scalar-relativistic LDA run on isolated system of one neutral nitrogen atom and one neutral zirconium atom, ΔE = E_pair − ΣE_atom, lowest electronic state identified (remark: not checked against measurements) finished: interaction energy (1 Å apart) = 32.38 eV, interaction energy (1.1 Å apart) = 14.98 eV, interaction energy (1.2 Å apart) = 4.722 eV, interaction energy (1.3 Å apart) = -1.387 eV, interaction energy (1.4 Å apart) = -4.975 eV, interaction energy (1.5 Å apart) = -6.946 eV
scalar-relativistic ωB97M-V run on isolated system of one neutral silicon atom and one neutral potassium atom, ΔE = E_pair − ΣE_atom, lowest electronic state identified (remark: not checked against measurements) finished: interaction energy (0.15 Å apart) = 9543.0 eV, interaction energy (0.2 Å apart) = 5488.4 eV, interaction energy (0.25 Å apart) = 3456.7 eV, interaction energy (0.3 Å apart) = 2357.7 eV, interaction energy (0.35 Å apart) = 1707.4 eV, interaction energy (0.4 Å apart) = 1221.1 eV
scalar-relativistic CCSD(T) run on isolated system of one neutral chlorine atom and one neutral xenon atom, ΔE = E_pair − ΣE_atom, lowest electronic state identified (remark: not checked against measurements) finished: interaction energy (0.4 Å apart) = 2999.3 eV, interaction energy (0.45 Å apart) = 2187.4 eV, interaction energy (0.5 Å apart) = 1646.9 eV, interaction energy (0.6 Å apart) = 975.7 eV, interaction energy (0.7 Å apart) = 591.0 eV, interaction energy (0.8 Å apart) = 380.3 eV
scalar-relativistic ωB97M-V run on isolated system of one neutral cobalt atom and one neutral tin atom, ΔE = E_pair − ΣE_atom, lowest electronic state identified (remark: not checked against measurements) finished: interaction energy (2.2 Å apart) = -1.115 eV
scalar-relativistic PBE0 run on isolated system of one neutral oxygen atom and one neutral nickel atom, ΔE = E_pair − ΣE_atom, lowest electronic state identified (remark: not checked against measurements) finished: interaction energy (0.4 Å apart) = 881.8 eV, interaction energy (0.45 Å apart) = 609.3 eV, interaction energy (0.5 Å apart) = 426.8 eV, interaction energy (0.6 Å apart) = 220.5 eV, interaction energy (0.7 Å apart) = 121.6 eV, interaction energy (0.8 Å apart) = 69.72 eV
scalar-relativistic r2SCAN run on an isolated pair of neutral I and Xe atoms, lowest electronic state found, relative to the separate atoms (remark: not checked against measurements) finished: interaction energy (0.8 Å apart) = 814.7 eV, interaction energy (0.9 Å apart) = 527.2 eV, interaction energy (1 Å apart) = 346.7 eV, interaction energy (1.1 Å apart) = 234.8 eV, interaction energy (1.2 Å apart) = 163.4 eV, interaction energy (1.3 Å apart) = 116.0 eV
scalar-relativistic ωB97M-V run on an isolated pair of neutral Cl and La atoms, lowest electronic state found, relative to the separate atoms (remark: not checked against measurements) finished: interaction energy (1.2 Å apart) = 76.98 eV, interaction energy (1.3 Å apart) = 50.87 eV, interaction energy (1.4 Å apart) = 33.56 eV, interaction energy (1.5 Å apart) = 21.43 eV, interaction energy (1.6 Å apart) = 12.71 eV, interaction energy (1.8 Å apart) = 2.551 eV
scalar-relativistic Hartree-Fock run on isolated system of one neutral ruthenium atom and one neutral cadmium atom, ΔE = E_pair − ΣE_atom, lowest electronic state identified (remark: not checked against measurements) finished: interaction energy (0.8 Å apart) = 585.9 eV, interaction energy (0.9 Å apart) = 355.8 eV, interaction energy (1 Å apart) = 226.2 eV, interaction energy (1.1 Å apart) = 149.2 eV, interaction energy (1.2 Å apart) = 100.1 eV, interaction energy (1.3 Å apart) = 67.98 eV
scalar-relativistic ωB97M-V run on an isolated pair of neutral V and Rh atoms, lowest electronic state found, relative to the separate atoms (remark: not checked against measurements) finished: interaction energy (0.6 Å apart) = 970.7 eV, interaction energy (0.7 Å apart) = 533.7 eV, interaction energy (0.8 Å apart) = 299.6 eV, interaction energy (0.9 Å apart) = 174.0 eV, interaction energy (1 Å apart) = 103.2 eV, interaction energy (1.1 Å apart) = 60.77 eV
scalar-relativistic MP2 run on an isolated pair of neutral Ne and Bi atoms, lowest electronic state found, relative to the separate atoms (remark: not checked against measurements) finished: interaction energy (0.8 Å apart) = 270.3 eV
scalar-relativistic MP2 run on an isolated pair of neutral Ar and Sr atoms, lowest electronic state found, relative to the separate atoms (remark: not checked against measurements) finished: interaction energy (1.6 Å apart) = 18.61 eV, interaction energy (1.8 Å apart) = 9.596 eV, interaction energy (2 Å apart) = 4.883 eV, interaction energy (2.2 Å apart) = 2.498 eV, interaction energy (2.4 Å apart) = 1.325 eV, interaction energy (2.6 Å apart) = 0.752 eV
scalar-relativistic Hartree-Fock run on isolated system of one neutral boron atom and one neutral tin atom, ΔE = E_pair − ΣE_atom, lowest electronic state identified (remark: not checked against measurements) finished: interaction energy (0.125 Å apart) = 11361.9 eV, interaction energy (0.15 Å apart) = 8284.5 eV, interaction energy (0.2 Å apart) = 4888.6 eV, interaction energy (0.25 Å apart) = 3077.9 eV, interaction energy (0.3 Å apart) = 2023.4 eV, interaction energy (0.35 Å apart) = 1390.6 eV